Simulation summary

Within r2SCAN, tetragonal GePd3 [No. 140] is found to have a phonon-limited in-plane resistivity ρ_ab at 300 K of 38.18 μΩ cm, a ρ_ph(300 K) along c of 46.93 μΩ cm, a λ_ep of 0.216 and an electron mean free path λ (300 K) of 13.70 nm.

tetragonal CuHf4Pd [No. 123] was studied in r2SCAN, where its phonon-limited in-plane resistivity ρ_ab at 300 K equals 26.48 μΩ cm, its ρ_ph(300 K) along c equals 54.51 μΩ cm, its λ_ep equals 0.505 and its electron mean free path λ (300 K) equals 7.608 nm.

Within r2SCAN, rhombohedral niobium gallium carbide (Nb2GaC) [No. 166] is found to have a phonon-limited in-plane resistivity ρ_ab at 300 K of 32.66 μΩ cm, a ρ_ph(300 K) along c of 34.81 μΩ cm, a λ_ep of 0.785 and an electron mean free path λ (300 K) of 4.132 nm.

trigonal Pt2SiZn2 [No. 164] (on the lattice of Pt2Zn2Ge) was studied in r2SCAN, where its phonon-limited in-plane resistivity ρ_ab at 300 K equals 12.70 μΩ cm, its ρ_ph(300 K) along c equals 24.28 μΩ cm, its λ_ep equals 0.515 and its electron mean free path λ (300 K) equals 7.743 nm.

tetragonal CaRh2Sc [No. 123] (on the lattice of CaYRh2) was studied in PBEsol, where its phonon-limited in-plane resistivity ρ_ab at 300 K equals 4.652 μΩ cm, its ρ_ph(300 K) along c equals 5.173 μΩ cm, its λ_ep equals 0.110 and its electron mean free path λ (300 K) equals 29.14 nm.

Within r2SCAN, tetragonal Ni2PtSc3 [No. 123] is found to have a phonon-limited in-plane resistivity ρ_ab at 300 K of 10.35 μΩ cm, a ρ_ph(300 K) along c of 11.21 μΩ cm, a λ_ep of 0.327 and an electron mean free path λ (300 K) of 7.860 nm.

Within r2SCAN, rhombohedral Ca2Pt3Zn [No. 166] is found to have a phonon-limited in-plane resistivity ρ_ab at 300 K of 18.27 μΩ cm, a ρ_ph(300 K) along c of 10.54 μΩ cm, a λ_ep of 0.193 and an electron mean free path λ (300 K) of 14.44 nm.

Ta2Nb4C3N3 [P3m1] was studied in r2SCAN, where its phonon-limited in-plane resistivity ρ_ab at 300 K equals 49.83 μΩ cm, its ρ_ph(300 K) along c equals 60.04 μΩ cm, its λ_ep equals 0.880 and its electron mean free path λ (300 K) equals 3.087 nm.

Within r2SCAN, tetragonal Mo2NiRh [No. 139] is found to have a phonon-limited in-plane resistivity ρ_ab at 300 K of 18.76 μΩ cm, a ρ_ph(300 K) along c of 33.33 μΩ cm, a λ_ep of 0.797 and an electron mean free path λ (300 K) of 5.149 nm.

Within r2SCAN, hexagonal BaCuZn [No. 187] (on the lattice of BaAuCu) is found to have a phonon-limited in-plane resistivity ρ_ab at 300 K of 22.75 μΩ cm, a ρ_ph(300 K) along c of 34.16 μΩ cm, a λ_ep of 0.514 and an electron mean free path λ (300 K) of 5.869 nm.

Within r2SCAN, tetragonal Al5RhY [No. 123] is found to have a phonon-limited in-plane resistivity ρ_ab at 300 K of 9.273 μΩ cm, a ρ_ph(300 K) along c of 19.74 μΩ cm, a λ_ep of 0.251 and an electron mean free path λ (300 K) of 15.71 nm.

Within r2SCAN, ThCr2Si2-type BaRh2As2 [I4/mmm] is found to have a phonon-limited in-plane resistivity ρ_ab at 300 K of 36.84 μΩ cm, a ρ_ph(300 K) along c of 43.80 μΩ cm, a λ_ep of 0.517 and an electron mean free path λ (300 K) of 4.083 nm.

HfZr4Zn [P4/mmm] was studied in r2SCAN, where its phonon-limited in-plane resistivity ρ_ab at 300 K equals 61.72 μΩ cm, its ρ_ph(300 K) along c equals 152.2 μΩ cm, its λ_ep equals 1.400 and its electron mean free path λ (300 K) equals 1.573 nm.

Within PBEsol, hexagonal N6NbTa4V [No. 174] (remark: doubtful) is found to have a phonon-limited in-plane resistivity ρ_ab at 300 K of 28.31 μΩ cm, a ρ_ph(300 K) along c of 23.83 μΩ cm, a λ_ep of 0.111 and an electron mean free path λ (300 K) of 20.20 nm.

rhombohedral AuCMo2 [No. 166] (on the lattice of Nb2AuC) was studied in PBEsol, where its phonon-limited in-plane resistivity ρ_ab at 300 K equals 44.72 μΩ cm, its ρ_ph(300 K) along c equals 39.74 μΩ cm, its λ_ep equals 0.796 and its electron mean free path λ (300 K) equals 2.601 nm.

CaRuRhP2 [I-4m2] was studied in r2SCAN, where its phonon-limited in-plane resistivity ρ_ab at 300 K equals 35.74 μΩ cm, its ρ_ph(300 K) along c equals 23.34 μΩ cm, its λ_ep equals 0.430 and its electron mean free path λ (300 K) equals 6.741 nm.